Crystal & Space group & Case & Functional & Remark & Result \\
\hline
monoclinic P21/c HfO2 co-doped with In (3.12%) and Nb (3.12%) on the cation sublattice & - & zero external stress, random alloy modelled by one Hf30InNbO64 SQS & HSE06 on r2SCAN+rVV10 geometries & not checked against measurements & highest occupied level relative to that of the polar Pca2_1 phase, aligned at the anions 0.04 eV; CBO with respect to the polar Pca21 phase, aligned at the anions -0.06 eV \\
bare (110) face of tungsten & - & reaction Mo(NtBu)2(NMe2)2 → C12H29MoN4* + H* (by C-H scission; Mo(NtBu)2(NMe2)2 = bis(tert-butylimido)bis(dimethylamido)molybdenum), 1.48 nm² supercell & r2SCAN+rVV10 & - & dTS(C–H) of the bond cleaved in the reaction 1.54 Å; minimum possible magnitude of the transition state's imaginary frequency 929 cm-1; zero-point energy correction to the transition-state energy relative to the separated reactants -0.16 eV \\
WSi2 (tungsten disilicide) & I4/mmm & free-standing [110] NW (diameter 0.82 nm), W6Si12 per period, 18 atoms in total & DFT (r2SCAN) & partly reconstructed from the ideal cut & DOS at EF 0.517 states/(eV atom) \\
F + Br system (two neutral atoms in free space) & - & CM-frame energies, classical scattering off the repulsive wall of the lowest electronic state found & scalar-relativistic PBE0 & not checked against measurements & momentum-transfer cross section at 100 eV 2.60 Å²; momentum-transfer cross section at 300 eV 1.61 Å²; momentum-transfer cross section at 1000 eV 0.774 Å²; momentum-transfer cross section at 3000 eV 0.347 Å² \\
aqueous-phase hydrolysis of the Si-N linkage by H3O⁺ in the Si(NH2)3-NHBH2 cluster representing SiBN & - & 3 added explicit waters, c(etchant) = 1 mol/L, along the associative path & ωB97M-V/SMD//B3LYP-D4 & this method missed its lab check; the change with temperature is unreliable; probably overstates the barrier, as another protonated group would leave first; ωB97M-V's Si-N barriers are far below those from measured etch rates & ΔG‡ at 80 °C (maximum rise in G from the reactants or any prior minimum) 122.5 kJ/mol; base-10 logarithm of the per-bond Eyring rate in s⁻¹ at 80 °C and an etchant concentration of 1 mol L⁻¹ -5.2; ΔG‡ at 160 °C (maximum rise in G from the reactants or any prior minimum) 123.6 kJ/mol; base-10 logarithm of the per-bond Eyring rate in s⁻¹ at 160 °C and an etchant concentration of 1 mol L⁻¹ -2.0 \\
bare AlN(10-10) & - & band of the antisymmetric deformation of CH3 bonded to N (mixed with the umbrella of CH3 bonded to N; the lower in wavenumber of 2 such; 2 modes per cell) at the reacting site after the step SiMe3(NMe2) → SiMe3* + NMe2*, cell area 0.9 nm² & r2SCAN+rVV10 & the product may have lower forms & harmonic vibrational frequency (intensity-weighted average) 1427 cm-1; harmonic wavenumber ν̃ of the deuterated analogue (D instead of H) 1035 cm-1 \\
HI adsorbed on Mo(110) & - & - & detailed balance with unit sticking on rev-vdW-DF2 & this method missed its lab check on binding energies; some starts fell apart, so it may be short-lived & log10 of the desorption rate constant in s⁻¹ at 200 °C 5.8; log10 of the desorption rate constant in s⁻¹ at 300 °C 7.4; log10 of the desorption rate constant in s⁻¹ at 400 °C 8.5 \\
Fe + Ga system (two neutral atoms in free space) & - & spin-polarized (unrestricted), lowest state found & scalar-relativistic r2SCAN & - & S² expectation value at an internuclear distance of 0.25 Å 0.76; S² expectation value at an internuclear distance of 0.3 Å 0.75; S² expectation value at an internuclear distance of 0.35 Å 0.75; S² expectation value at an internuclear distance of 0.4 Å 0.76; S² expectation value at an internuclear distance of 0.45 Å 0.76; S² expectation value at an internuclear distance of 0.5 Å 0.76 \\
CF3* dissociation to CF2* + F* at the (111) surface of copper & - & - & rev-vdW-DF2 & this method missed its lab check & intrinsic activation energy of the surface step, from the adsorbed reactant 0.49 eV \\
amorphous In-Ga mixed oxide with a molar In-to-Ga ratio of 1:2 & - & In atom (neighbours O at 2.04, 2.07, 2.07 and 2.13 Å; nearest metal Ga at 3.23 Å; 4.82 Å from the defect) at an O vacancy holding two H (charge +1; as two H on metals; the missing O was bonded to 1 In and 2 Ga; nearest metals Ga at 1.8 Å, In at 2.4 Å, In at 3.1 Å, Ga at 3.3 Å and Ga at 3.4 Å) & HSE06 on r2SCAN geometries & a learned potential made the glass; this form is never the stable one in HSE06 & Ns↑ − Ns↓ in the atom's PAW sphere 0.001 electrons; p-electron spin moment of the atom within its PAW sphere 0.001 electrons; spin-up minus spin-down d occupation in the atom's PAW sphere 0.000 electrons \\
transition state in the aqueous cleavage of the Si-Si bond of SiH2(SiH3)-SiH3 (a cluster model of silicon) by HF with HCl & - & 3 further explicit waters, etchant at 1 mol/L, its parts already together, direct path with no adduct; at this point: Si-F forms, Si-Si breaks and 3 H transfers & B3LYP-D4/C-PCM & - & interatomic distance r(Si-Si) for the bond to the departing group 3.019 Å; magnitude of the imaginary frequency ν‡ 162 cm-1; incipient Si–F bond length 1.702 Å; ∠(forming bond, bond to LG) 166 degrees \\
Ge–H bond oxidation by peracetic acid (PAA) in water for the Ge(SiH3)2F-H cluster model of SiGe & - & 3 extra explicit H2O, [etchant] = 1 M, multistep oxidation pathway & ωB97M-V/C-PCM//B3LYP-D4 & this method missed its lab check; the change with temperature is unreliable; B3LYP-D4 and ωB97M-V disagree, so the saddle may be misplaced; probably too high, as this functional overestimates saddles with a long O-O bond; ωB97M-V's barriers for Ge and SiGe are far above those from measured etch rates & base-10 logarithm of the per-bond Eyring rate in s⁻¹ at 80 °C and an etchant concentration of 1 mol L⁻¹ -7.9 \\
Ru(10-15): cyclo[C(CH)CCCCHCH]* → cyclo[C(C)CCCCHCH]* + H* & - & - & optB88-vdW//rev-vdW-DF2 & the same calculation in rev-vdW-DF2 missed its lab check & intrinsic activation energy of the surface step, from the adsorbed reactant 0.69 eV \\
a-HfO2 slab with 6.7 surface OH per nm² & - & reaction O-H* + Hf(MeCp)2Me(OMe) → O-Hf(MeCp)2(OMe)* + CH4 (Hf(MeCp)2Me(OMe) = methoxo(methyl)bis(methylcyclopentadienyl)hafnium) at a full inhibitor layer of trimethoxy(propyl)silane (bound by Si(nPr)(OMe)3 + H* → SiC5H13O2* + CH4O; 2.5 per nm²), less one molecule per cell,, 10 Pa gas pressure, 1.19 nm² cell & transition-state theory on r2SCAN+rVV10 & not checked against measurements; a spectator ligand has slipped on or left its metal; one patch of a glass that a learned potential made; with estimated vibrations & log10 of the first-order pre-exponential factor for reaction of the adsorbed species in s⁻¹ at 250 °C 10.1; lg(k/s⁻¹) for the reaction starting from the adsorbed state, 250 °C -8.7 \\
CH3N(CH2)CH3 adsorbed on Rh(111) & - & - & optB88-vdW//rev-vdW-DF2 & the same calculation in rev-vdW-DF2 missed its lab check & reaction energy to form it from the gases CH4, NH3 and H2 1.60 eV \\
interstitial La atom in OSG (SiCOH) with two methyl groups per three Si atoms & - & in the 0 charge state, mean over the most stable site of each cell & DFT (r2SCAN) & not checked against measurements; the glass is a bond-switching model & E_sol vs. bulk La 0.90 eV; E_sol vs. isolated La atom -3.03 eV \\
the aqueous equilibrium C3H4N2 ⇌ C3H3N2⁻ + H⁺ & - & ligand, in any protonation state: pyrazole & r2SCAN-D4/SMD//B3LYP-D4 with no outer waters and a literature proton hydration energy & the same calculation in ωB97M-V/SMD missed its lab check; the method's mean absolute error on like measurements is 3.4 log units & −log₁₀ Ka (T = 25 °C) 20.2 \\
an intermediate of the gas-phase ligand exchange TiCpCl3 + AlH3 → TiHCpCl2 + AlH2Cl & - & singlet, with both the old and the new bonds & ωB97X-D3(BJ) & - & distance between the Al and Cl atoms that become bonded in the reaction 2.22 Å; Al-Cl Mayer bond order (bond formed by the reaction) 0.72 \\
Pca2₁ Hf0.5Zr0.5O2 with 9.38% Co on cation sites, compensated by vacancies on 4.69% of O sites & - & zero external stress, random alloy modelled by one Zr15Hf14Co3O61 SQS & r2SCAN+rVV10 & not checked against measurements & a-axis lattice parameter 5.203 Å; b 5.042 Å; lattice constant c 5.065 Å \\
IrAl & Pm-3m & free-standing [100] NW (diameter 1.17 nm), wire stoichiometry Al12Ir12, 24 atoms in the 1D unit cell, temperature 300 K, axial current flow & PBEsol + non-self-consistent spin-orbit coupling on rescaled r2SCAN geometries & not checked against measurements & ballistic conductance 12.0 G₀; G_ballistic/A 0.868 ×10¹⁵ S/m²; bulk-normalized ballistic conductance per area 2.66; conductivity ratio σ/σ_bulk assuming equal, constant relaxation times 2.41 \\
low-density amorphous InGaZnO4 (5.53 g/cm³) & - & O atom (bonded to 3 In at 2.02 to 2.12 Å), no defects, quench #8 & LAK on r2SCAN geometries & such values missed their lab check; a learned potential made the glass & ¹⁷O C_Q 4.62 MHz \\
monolayer h-BN & - & etch step F2(g) → F (near the surface, with no covalent bond to it) + F (on 1 B) (F2 breaking its F-F bond), 1.35 nm² surface cell & HSE06-D3(BJ)//r2SCAN+rVV10 & not checked against measurements; a structure isn't fully relaxed; its electronic state is in doubt & reaction energy from separated reactants to product 0.22 eV \\
α-cristobalite SiO2(101) slab with single (Q3) silanols at a coverage of 4.9 nm⁻² & - & surface O atom (bonded to H and Si, and to Al of the adsorbate; donating an H bond to O; level with the adsorbate-free surface's top heavy atom) beside intact adsorbed AlEt3, θ = 0.61 nm⁻² & r2SCAN on r2SCAN+rVV10 geometries & - & O Bader charge (ground state) -1.55 e; Bader charge on core-ionised O, counting the hole's positive charge -0.94 e \\
HfO2 with the monoclinic P21/c structure, Ba acceptors on 3.12% of the cation sublattice, O-site vacancies (1.56%) providing charge compensation & - & epitaxially strained to the (001) plane of the polar phase at +1% biaxial strain, in its own lowest-energy orientation, single Hf31BaO63 SQS & r2SCAN+rVV10 & - & V per cation 34.67 Å^3; in-plane film stress, averaged over the two in-plane directions (tensile > 0) 3.4 GPa \\
Y2Cu2In & P4/mbm & r2SCAN lattice parameters and atomic positions & LAK + Boltzmann transport with a constant relaxation time & the same calculation in r2SCAN missed its lab check on Hall coefficients for a constant mean free path & ordinary low-field Hall coefficient RH for B ∥ a at 295 K (negative for electrons) 2.05 ×10⁻¹⁰ m³/C; weak-field ordinary Hall constant at 295 K for a c-axis field (positive if hole-like) 4.16 ×10⁻¹⁰ m³/C; orientationally averaged weak-field ordinary Hall coefficient at 295 K 2.75 ×10⁻¹⁰ m³/C \\
the gas-phase dissociation GeMeI3 → GeMeI2 + I & - & - & CCSD(T)//ωB97X-D3(BJ) & not checked against measurements & BDE at 0 K 2.58 eV \\
O + Ti system (two neutral atoms in free space) & - & CM-frame energies, classical scattering off the repulsive wall of the lowest electronic state found & scalar-relativistic CCSD(T) & not checked against measurements & momentum-transfer cross section at 100 eV 1.99 Å²; momentum-transfer cross section at 300 eV 1.20 Å²; momentum-transfer cross section at 1000 eV 0.573 Å²; momentum-transfer cross section at 3000 eV 0.233 Å² \\
HfSiO4 (amorphous) & - & reaction Hf-O + NH3 → Hf-NH2 + H-O of one molecule with one Hf-O bond, one typical reaction site, bond length 2.07 Å, first shell of the attacked Hf: 6 O, of the leaving O: 1 Si and 2 Hf at 100° and 141° to the bond & rev-vdW-DF2 on r2SCAN+rVV10 geometries & the same calculation in r2SCAN+rVV10 missed its lab check on reaction energies; a learned potential made the glass; other bonds change too; the search is unsure in glasses with a metal; the attacked bond doesn't fully break & ΔEr with respect to the isolated gas molecule and the empty glass host (exothermic if < 0) 0.70 eV \\
corundum (aluminum oxide) & - & interstitial carbon atom (C_i), M_tot = 1 μ_B at q = -1, M_tot = 0 μ_B at q = -2 & DD-r2SCAN & such values missed their lab check & emission linewidth at 0 K for electron capture by the -1 charge state 0.70 eV; PL FWHM (0 K, hole capture, initial charge -2) 0.68 eV \\
the aqueous cleavage of the Si-O bond of Si(OSiH3)3-OH (a cluster model of SiO2) by acetic acid & - & 3 further explicit waters, etchant at 1 mol/L, associative path & LC-ωPBE-D3(BJ)/SMD//B3LYP-D4 & this method missed its lab check & ΔG‡ at 25 °C (maximum rise in G from the reactants or any prior minimum) 67.8 kJ/mol; base-10 logarithm of the per-bond Eyring rate in s⁻¹ at 25 °C and an etchant concentration of 1 mol L⁻¹ 0.9 \\
Cl⁻ formation from gaseous GaF2Cl by electron-induced ion-pair dissociation, leaving GaF2⁺ & - & - & PBE0-D3(BJ)//ωB97X-D3(BJ) & not checked against measurements & thermochemical threshold Eth(0 K) 9.83 eV \\
Rh2B & Pnma & crystal structure from r2SCAN, cell edges b, a, c in order of increasing length & r2SCAN with spin–orbit coupling + Boltzmann transport with a constant mean free path & not checked against measurements & transverse orbital magnetoresistance Δρ/ρ at Bλ = 100 T nm (averaged over three axes) 2.6 %; transverse orbital magnetoresistance Δρ/ρ at Bλ = 1000 T nm (averaged over three axes) 58 %; orbital Δρ∥/ρ0 averaged over three axes at Bℓ = 100 T·nm 0.96 %; orbital Δρ∥/ρ0 averaged over three axes at Bℓ = 1000 T·nm 14 % \\